Simulation summary

B3C2Er2 [Cmmm]
functional: r2SCAN
formation energy from the elements: -0.74 eV per atom

CuGa2Hf4Zn [R-3m]
functional: SevenNet-0 (machine-learned potential)
formation energy from the elements: -0.35 eV per atom

TaNbB4 [P6/mmm], 2 + 2 superlattice
functional: PBEsol
formation energy from the elements: -0.76 eV per atom

Hf2RhRu [P4/mmm], 2 + 2 superlattice
functional: PET-OMat-S (machine-learned potential)
formation energy from the elements: -0.81 eV per atom

CsKN4Nb2 [F-43m]
functional: SevenNet-0 (machine-learned potential)
formation energy from the elements: -0.77 eV per atom

ordered GeS0.5Te0.5 [Pm]
functional: r²SCAN+rVV10
formation energy from the elements: -0.09 eV per atom

BaCuGe2 [Cmcm]
functional: r2SCAN
formation energy from the elements: -0.42 eV per atom

AlCa2Pt2 [Immm]
functional: PBEsol
formation energy from the elements: -0.96 eV per atom

Ca2GeN2Rh2Si [P21/m], 2 + 2 superlattice
functional: HSE06
formation energy from the elements: -0.97 eV per atom

Cr2Se4Ti [C2/m]
functional: PET-OMat-S (machine-learned potential)
formation energy from the elements: -0.70 eV per atom

Au3InSb2 [I4/mmm]
functional: SevenNet-0 (machine-learned potential)
remark: doubtful: it relaxed to a cell whose proportions differ from the given one's by over 8%
formation energy from the elements: -0.07 eV per atom

Pb5Se6Sn [P4/mmm]
functional: HSE06
formation energy from the elements: -0.57 eV per atom